DFT results

- InB2 (space group #191): MACE-MPA-0 (machine-learned potential) (remark: doubtful: it relaxed to a cell whose proportions differ from the given one's by over 8%) elastic constant C11 219.9 GPa, elastic constant C12 89.83 GPa, elastic constant C13 37.65 GPa, elastic constant C33 67.84 GPa, elastic constant C44 -10.86 GPa
- rutile MoO2 (space group P42/mnm): DFT-PBEsol (remark: doubtful: the cell is unstable against strain in DFT) elastic constant C11 285.5 GPa, elastic constant C12 227.8 GPa, elastic constant C13 247.9 GPa, elastic constant C33 -486.8 GPa, elastic constant C44 99.01 GPa
- V3Zn2 (space group #139): PET-MAD-S 1.6 (machine-learned potential) elastic constant C11 261.1 GPa, elastic constant C12 77.13 GPa, elastic constant C13 119.5 GPa, elastic constant C33 275.1 GPa, elastic constant C44 66.72 GPa
- AgCd5 (space group #123): DFT-PBEsol (remark: doubtful: the cell is unstable against strain in DFT) elastic constant C11 63.93 GPa, elastic constant C12 79.08 GPa, elastic constant C13 59.76 GPa, elastic constant C33 81.75 GPa, elastic constant C44 -13.59 GPa
- Na2ZnSiTe4 (space group I-4), at 2 GPa: PET-MAD-S 1.6 (machine-learned potential) elastic constant C11 62.10 GPa, elastic constant C12 32.28 GPa, elastic constant C13 28.20 GPa, elastic constant C33 26.32 GPa, elastic constant C44 13.83 GPa
- HgAt (space group #225): DFT-r2SCAN (remark: doubtful: the cell is unstable against strain in DFT) elastic constant C11 5.44 GPa, elastic constant C12 37.27 GPa, elastic constant C44 3.53 GPa
- LaCa6 (space group R-3): PET-OMat-S (machine-learned potential) elastic constant C11 30.87 GPa, elastic constant C12 11.23 GPa, elastic constant C13 8.22 GPa, elastic constant C33 37.61 GPa, elastic constant C44 4.44 GPa
- Cs2CuAsCl6 (space group #225): GAM elastic constant C11 51.63 GPa, elastic constant C12 17.31 GPa, elastic constant C13 20.63 GPa, elastic constant C33 22.44 GPa, elastic constant C44 12.52 GPa